## Cu₃K₅Br₉ (space group Cm)
r2SCAN+rVV10 results
magnetization M: 0.00 μB per atom

## Th2GeO6 (space group Ccce)
DD-r2SCANH with spin-orbit coupling results
DD-r2SCANH minimum direct gap minus fundamental gap: 0.00 eV

## K₃AuC₂N₂ (space group P3̄m1)
r²SCAN results
heat of formation: -0.33 eV atom⁻¹

## OsMn₂Rb₃H₉ (space group R3̄m)
r²SCAN results
magnetisation μ_0M computed with the r²SCAN functional: 0.00 T

## HfSe₂S (space group P2₁/m)
r2SCAN+rVV10 results
volume: 22.6 Å³/atom

## SrCaSn (space group P-62m)
PBE results
magnetization M: 0.00 μB per atom

## TiTaCu (space group P4/nmm)
r²SCAN results
volume: 15.5 Å³/atom

## BeScSi (space group P6̄2m)
r²SCAN results
shear modulus: 48 GPa
Young's modulus E: 124 GPa

## TaTiC₂ (space group P4/mmm)
r²SCAN results
heat of formation: -0.90 eV atom⁻¹

## Y₃O₃BrCl₂ (space group Cmme)
DD-RSH-CAM with spin-orbit coupling results
calculated bandgap energy: 7.21 eV

## Fe(CN)2 (space group P42/mnm)
r2SCAN+rVV10 results
magnetization M: 0.00 μB per atom

## MoK₂O₄ (space group Fd3̄m)
HSE06 results
heat of formation: -2.07 eV atom⁻¹
lab value: MoK2O4 (C2/m): formation enthalpy = -1498.7 kJ/mol (298 K)